Calculated properties

Formula; System; Functional; Remark; Result
initially bare W(110), then modified (added Cl: 4.7 per nm²); recoil ejection of Cl from the surface, kick along the outward normal to the Cl atom, which has 3 Cl-W bonds to the surface and is outermost, 0.85 nm² cell at 0 K; RPBE on r2SCAN geometries; the same calculation in r2SCAN missed its lab check on differences between elements' cohesive energies; E_removal (neutral Cl to infinite separation, unrelaxed) 3.69 eV
Si0.5Ge0.5(100)-(2×1), with one H on each dimer atom, then modified (added HCl: 0.8 per nm²); recoil ejection of SiH2 from the surface, kick along the outward normal to the group SiH2 as a whole, which has 2 Si-Si bonds to the surface and whose Si lies 1.84 Å below the highest atom, 1.22 nm² cell at 0 K; RPBE on r2SCAN geometries; not checked against measurements; unrelaxed removal energy of neutral SiH2 (all atoms fixed) 4.41 eV
dimerized Si(100) (2×1) carrying 0.8 Br atoms/nm² on former H sites of an adlayer of one H per dimer atom; recoil ejection of Br from the surface, 1.18 nm² slab at 0 K, outermost Br launched along the outward normal, 1 bond to substrate Si; r2SCAN+rVV10 on r2SCAN geometries; the same calculation in r2SCAN missed its lab check on differences between elements' cohesive energies; E_removal (neutral Br to infinite separation, unrelaxed) 3.78 eV
initially bare TiN(100), then modified (added F: 5.6 per nm²); recoil ejection of F from the surface, kick along the outward normal to the F atom, which has 1 F-Ti bond to the surface and is outermost, 0.71 nm² cell at 0 K; PBEsol on r2SCAN geometries; not checked against measurements; E_removal (neutral F to infinite separation, unrelaxed) 6.20 eV